Calculations on Zn4TeSe3 (R3m) with Stillinger-Weber (force field) yield a min. optical phonon freq. at Γ (imag. as negative) of 48.75 cm^-1. With PBE+D3(BJ), we obtain for ordered AlSe0.75S0.25 (P3m1, No. 156) a min. optical phonon freq. at Γ (imag. as negative) of 22.17 cm^-1 and a ⟨ε_∞⟩ of 6.538. With PET-OMat-S (machine-learned potential), we obtain for CuPbP2 (I-42d) a min. optical phonon freq. at Γ (imag. as negative) of 62.56 cm^-1. Calculations on zinc-blende indium nitride (+3% equibiaxial strain in (111)) with PET-MAD-S 1.6 (machine-learned potential) yield a min. optical phonon freq. at Γ (imag. as negative) of 422.3 cm^-1. Calculations on CaHBr (P4/nmm) with PBE+D3 yield a min. optical phonon freq. at Γ (imag. as negative) of 77.86 cm^-1. Calculations on SnCO4 (P4/nbm, No. 125) with MACE-MPA-0 (machine-learned potential) yield a min. optical phonon freq. at Γ (imag. as negative) of 69.09 cm^-1. Calculations on NaNdS2 (R-3m) (-1% biaxial strain in the (0001) plane) with PET-OMat-S+D3(BJ) (machine-learned potential) yield a min. optical phonon freq. at Γ (imag. as negative) of 123.0 cm^-1. With PBE+D3(BJ), we obtain for antimony telluride (R-3m, No. 166) a min. optical phonon freq. at Γ (imag. as negative) of 51.69 cm^-1.